Simulation summary

Crystal, Symmetry, Case, lab value, Method, Remark, Result
Ti4RuAu, P4/mmm, cell parameters taken from Zr4RuAu, -, GGA-PBEsol, -, calculated bandgap energy 0.00 eV
Y2NiPdSi, Imm2, -, -, GGA-PBEsol, -, density of states N(E) averaged over approximately EF ± 0.2 eV 0.730 states/eV per atom
MnCu4Hg5, P4/mmm, "+2.4% (001) biaxial strain, out-of-plane dimension fixed", -, PBEsol+DMFT, -, largest lasting magnetic moment of any d shell in the paramagnetic regime 3.715 μ_B; highest instantaneous on-site magnetic moment of the d electrons 3.792 μ_B
Ag2ZnSnS4, Fmm2, -, -, PBEsol+D3(BJ), doubtful: the gap is so narrow that the bands may be crossed or inverted, calculated bandgap energy 0.12 eV
Au6In5Bi, R32, +3% [1-100] uniaxial strain, -, GGA-PBEsol, -, density of states N(E) averaged over approximately EF ± 0.4 eV 0.372 states/eV per atom; energy relative to the unstrained structure 2.327 meV atom⁻¹; uniaxial tensile stress (negative in compression) 1.321 GPa
In4GaAlN6, P3, +4.5% shear strain between [11-20] and [1-100], -, CHGNet 0.3.0 (machine-learned potential), -, energy relative to the unstrained structure 3.305 meV atom⁻¹; σ_shear 1.711 GPa
KScBi2O6, R3, -, -, GGA-PBEsol, -, ΔHf -1.82 eV atom⁻¹
Ta5Al, C2/m, -, -, r²SCAN, -, a 10.34 angstrom; b 3.484 angstrom; lattice constant c 6.188 angstrom; ρ 14.52 g cm⁻³; mean nearest-neighbour (NN) spacing 2.842 angstrom; lattice parameter β (conventional cell) 107.1 degrees
La2PtAs2, P63/mmc, +3% biaxial strain in the (0001) plane, -, GGA-PBEsol, -, cell volume per atom 25.3 Å^3/atom
Rh2CoPb, I4/mmm, -, -, DFT-LDA, -, lowest zone-center optical phonon frequency (negative if imaginary) 135.4 cm^-1
LaAu6Si2, P4/mmm, -, -, r²SCAN, -, ΔHf -0.41 eV atom⁻¹
Hf3VRh4, I4/mmm, -, -, r²SCAN, doubtful, C44 67.27 GPa; νH 0.426; longitudinal wave velocity of the polycrystalline aggregate 4.253 km s⁻¹; transverse acoustic velocity vT in polycrystalline form 1.527 km s⁻¹; Debye temperature from elastic wave velocities 202.9 K
Hf6PbAs2, P3, -, -, MACE-MPA-0 (machine-learned potential), -, C44 85.14 GPa; νH 0.319; longitudinal wave velocity of the polycrystalline aggregate 4.037 km s⁻¹; transverse acoustic velocity vT in polycrystalline form 2.080 km s⁻¹; Debye temperature from elastic wave velocities 254.2 K
CaSc2O4, Pnma, -, -, PBE0, -, calculated bandgap energy 5.96 eV
In2TeO6, Cmce, -, -, HSE, -, calculated bandgap energy 0.84 eV
MnFePtNi5, Amm2, +2% [100] uniaxial strain, -, PET-OMat-S (machine-learned potential), -, cell volume per atom 11.9 Å^3/atom
Sr3ZnS4, P4/mmm, -, -, DFT-LDA, -, ΔHf -1.74 eV atom⁻¹
Hf2Au4Cd3, P-3m1, -, -, HSE, -, calculated bandgap energy 0.00 eV
CsMnFeO6, P-31m, -, -, TPSS, not the ground state, density of states N(E) averaged over approximately EF ± 0.4 eV 0.407 states/eV per atom; spin polarization near the Fermi level 64.58 %; largest on-site spin moment 1.837 μ_B
NaZrPO5, C2/c, +3.6% equibiaxial strain in (001), -, GAM, -, cell volume per atom 13.9 Å^3/atom
GaBP2, P-4m2, on the lattice of GaBAs2, -, GGA-PBEsol, -, calculated minimum direct band gap 0.909 eV
C24H14N2O2Se2, P2_1/c, -, -, HSE06+D3, -, ρ 1.833 g cm⁻³; mean nearest-neighbour (NN) spacing 1.191 angstrom; a 6.632 angstrom; b 4.747 angstrom; lattice constant c 29.97 angstrom; lattice parameter β (conventional cell) 92.03 degrees
CsCrSb2S7, C2, 120° spin spiral, -, HSE, -, magnetization M 0.00 μB/atom
HfTiRhCu3, P4mm, cell parameters taken from HfTiRhAu3, -, r²SCAN, -, density of states N(E) averaged over approximately EF ± 0.2 eV 0.483 states/eV per atom; spin polarization near the Fermi level 10.15 %; largest on-site spin moment 0.473 μ_B
C8H8BrNO2, P21, +6.75% shear strain between [100] and [010], -, DD-r²SCANH, -, calculated minimum direct band gap 5.082 eV
MgZrNi2, P4/mmm, P4/mmm order with 33% unlike pairs, -, EAM (force field), -, cell volume per atom 16.6 Å^3/atom
La5AgS8, I-4, +0.8% equibiaxial strain in (100), -, r²SCAN0, -, calculated bandgap energy 3.39 eV
monoclinic AlNbO4, -, "uniaxial strain ∥ [010]: +1.6%, transverse dimensions constant", -, GGA-PBEsol, doubtful, electron effective mass 1.29 m_0
In4GeP2Te, I-42m, -, -, LAK, doubtful: it includes the strain energy of another functional's geometry, ΔHf -0.34 eV atom⁻¹
BeHgZn2Se4, R3m, -, -, HSEsol, -, calculated bandgap energy 1.21 eV
Cr3Pt7, C2/m, -, "Cr1.2Pt2.8 (alloy, Cu3Au type, Pm-3m): ordered moment 2.56 μB (for Cr, 300 K, assuming equal Cr moment on both sites, neutron diffraction plus magnetization)", r²SCAN, -, density of states N(E) averaged over approximately EF ± 0.2 eV 1.002 states/eV per atom; spin polarization near the Fermi level 61.14 %; largest on-site spin moment 3.270 μ_B
Mg3Hg4Se7, R3m, -, -, PET-MAD-S 1.6 (machine-learned potential), -, lowest zone-center optical phonon frequency (negative if imaginary) 15.65 cm^-1